DFT results

formula; symmetry; functional; formation energy [eV per atom]
Ba2UCoS6; Fm-3m; DFT (PBEsol); -1.45
Co5Ti6; Immm; r2SCAN meta-GGA; -0.23